DFT results

* GaYN2 (P3m1, no. 156), same cell size and shape as InGaN2: PET-OMAD-S (machine-learned potential) VRH shear modulus G 18.74 GPa, modulus of elasticity (Hill average) 54.33 GPa, C11 225.9 GPa, C12 158.8 GPa, C13 140.2 GPa, C33 287.0 GPa
* Cd2Zn2SeTe3 (Amm2, no. 38): MACE-MPA-0 (machine-learned potential) VRH shear modulus G 16.23 GPa, modulus of elasticity (Hill average) 43.09 GPa, ν_VRH 0.327, polycrystalline longitudinal sound velocity 3.424 km s⁻¹, isotropic aggregate V_S 1.735 km s⁻¹, elastic-constant Debye temperature T_D 183.4 K
* Cu2Rh7Sr3 (R-3m, no. 166): PET-OMat-S (machine-learned potential) VRH shear modulus G 42.33 GPa, modulus of elasticity (Hill average) 112.8 GPa, C11 169.2 GPa, C12 90.58 GPa, C13 77.19 GPa, C33 181.4 GPa
* MoAg (R-3m): MACE-MPA-0 (machine-learned potential) VRH shear modulus G 25.14 GPa, modulus of elasticity (Hill average) 71.42 GPa, structural energy difference relative to the Pmma form 71.06 meV per atom, ν_VRH 0.420, polycrystalline longitudinal sound velocity 4.218 km s⁻¹, isotropic aggregate V_S 1.564 km s⁻¹
* Hg3CdS2Te2 (R3m, no. 160): MACE-MPA-0 (machine-learned potential) VRH shear modulus G 13.28 GPa, modulus of elasticity (Hill average) 35.78 GPa, C11 61.50 GPa, C12 29.92 GPa, C13 24.88 GPa, C33 68.49 GPa
* IrGdCa2 (Cmcm, no. 63): SevenNet-0 (machine-learned potential) VRH shear modulus G 11.60 GPa, modulus of elasticity (Hill average) 30.28 GPa, ν_VRH 0.305, polycrystalline longitudinal sound velocity 2.629 km s⁻¹, isotropic aggregate V_S 1.392 km s⁻¹, elastic-constant Debye temperature T_D 149.4 K
* LiNbO3-type zinc tin trioxide (R3c, no. 161): SevenNet-0 (machine-learned potential) VRH shear modulus G 64.99 GPa, modulus of elasticity (Hill average) 172.8 GPa, C11 281.4 GPa, C12 144.5 GPa, C13 116.3 GPa, C33 223.7 GPa
* Pb4SSeTe2 (P4/mmm, no. 123): SevenNet-l3i5 (machine-learned potential) VRH shear modulus G 19.75 GPa, modulus of elasticity (Hill average) 50.82 GPa, C11 66.12 GPa, C12 41.11 GPa, C13 11.76 GPa, C33 95.37 GPa
* Rh10MoV (Imm2, no. 44): SevenNet-0 (machine-learned potential) VRH shear modulus G 55.17 GPa, modulus of elasticity (Hill average) 154.2 GPa, ν_VRH 0.397, polycrystalline longitudinal sound velocity 5.322 km s⁻¹, isotropic aggregate V_S 2.197 km s⁻¹, elastic-constant Debye temperature T_D 305.4 K
* Mg3Sb2O8 (Cmce, no. 64): PET-OMat-S (machine-learned potential) VRH shear modulus G 56.37 GPa, modulus of elasticity (Hill average) 141.1 GPa, ν_VRH 0.252, polycrystalline longitudinal sound velocity 6.098 km s⁻¹, isotropic aggregate V_S 3.512 km s⁻¹, elastic-constant Debye temperature T_D 501.3 K
* TiAg4Cu5 (P3m1): PET-OMat-S (machine-learned potential) VRH shear modulus G 26.83 GPa, modulus of elasticity (Hill average) 74.43 GPa, C11 146.2 GPa, C12 107.5 GPa, C13 76.80 GPa, C33 174.9 GPa
* potassium hexafluoroiridate(V) (R-3m, no. 166): SevenNet-0 (machine-learned potential) VRH shear modulus G 3.41 GPa, modulus of elasticity (Hill average) 9.57 GPa, C11 19.33 GPa, C12 16.21 GPa, C13 10.79 GPa, C33 36.34 GPa
* H3S2 (P1, no. 1): rev-vdW-DF2 VRH shear modulus G 3.40 GPa, modulus of elasticity (Hill average) 8.88 GPa, ν_VRH 0.307
* LaEuTi2O6 (P4/mmm): PET-OMat-S (machine-learned potential) VRH shear modulus G 84.79 GPa, modulus of elasticity (Hill average) 219.0 GPa, C11 317.6 GPa, C12 102.6 GPa, C13 103.3 GPa, C33 319.1 GPa
* SiO2 (C2/m): MACE-MPA-0+D3(BJ) (machine-learned potential) VRH shear modulus G 157.7 GPa, modulus of elasticity (Hill average) 393.8 GPa, ν_VRH 0.248, polycrystalline longitudinal sound velocity 10.85 km s⁻¹, isotropic aggregate V_S 6.279 km s⁻¹, elastic-constant Debye temperature T_D 1024 K [expt.: SiO2 (amorphous): Poisson's ratio 0.17, transverse speed of sound 3.76 km/s; SiO2 (amorphous, fused quartz): shear modulus 31 GPa (293 K); SiO2 (amorphous, fused silica): longitudinal speed of sound 6000 m/s (298 K, approximate typical value); SiO2 (amorphous, vitreous): Young's modulus 73 GPa (298 K); SiO2 (low quartz, P3121): Debye temperature 574 K (from elastic constants, from averaged shear and compressional velocities)]
* IrMn4Ta5 (P4/mmm, no. 123): MACE-MPA-0 (machine-learned potential) VRH shear modulus G 77.80 GPa, modulus of elasticity (Hill average) 209.6 GPa, C11 377.6 GPa, C12 155.9 GPa, C13 199.2 GPa, C33 234.4 GPa
* Al7NiFe2Ru4 (C2/m, no. 12): PET-OMat-S (machine-learned potential) VRH shear modulus G 95.18 GPa, modulus of elasticity (Hill average) 242.6 GPa, ν_VRH 0.274, polycrystalline longitudinal sound velocity 6.622 km s⁻¹, isotropic aggregate V_S 3.693 km s⁻¹, elastic-constant Debye temperature T_D 520.9 K
* GaB2NSb2 (P3m1, no. 156): SevenNet-0 (machine-learned potential) VRH shear modulus G 21.73 GPa, modulus of elasticity (Hill average) 59.34 GPa, C11 104.3 GPa, C12 61.76 GPa, C13 49.35 GPa, C33 132.4 GPa
* LaK2SbTe3S (Pm, no. 6): PET-OMat-S+D3(BJ) (machine-learned potential) VRH shear modulus G 15.85 GPa, modulus of elasticity (Hill average) 39.90 GPa, ν_VRH 0.258, polycrystalline longitudinal sound velocity 3.255 km s⁻¹, isotropic aggregate V_S 1.858 km s⁻¹, elastic-constant Debye temperature T_D 189.6 K
* Ta7CaO9 (P4/mmm, no. 123): MACE-MPA-0 (machine-learned potential) VRH shear modulus G 71.96 GPa, modulus of elasticity (Hill average) 192.6 GPa, C11 359.9 GPa, C12 139.5 GPa, C13 141.3 GPa, C33 249.2 GPa
* TaZr4C5 (I4/m, no. 87): PET-OMat-S (machine-learned potential) VRH shear modulus G 167.3 GPa, modulus of elasticity (Hill average) 406.2 GPa, C11 483.2 GPa, C12 121.0 GPa, C13 106.7 GPa, C33 494.4 GPa
* GaLiC4N4 (P-43m, no. 215): PBEsol VRH shear modulus G 3.20 GPa, modulus of elasticity (Hill average) 9.20 GPa, C11 27.58 GPa, C12 24.13 GPa, C44 4.83 GPa
* Ni3Co2Si10 (Immm, no. 71): MACE-MPA-0 (machine-learned potential) VRH shear modulus G 61.83 GPa, modulus of elasticity (Hill average) 166.7 GPa, ν_VRH 0.348, polycrystalline longitudinal sound velocity 7.425 km s⁻¹, isotropic aggregate V_S 3.584 km s⁻¹, elastic-constant Debye temperature T_D 507.2 K
* Ba2TiSnO6 (P4/mmm): rigid-ion Morse (force field) VRH shear modulus G 91.55 GPa, modulus of elasticity (Hill average) 230.1 GPa, C11 246.7 GPa, C12 109.7 GPa, C13 113.5 GPa, C33 253.3 GPa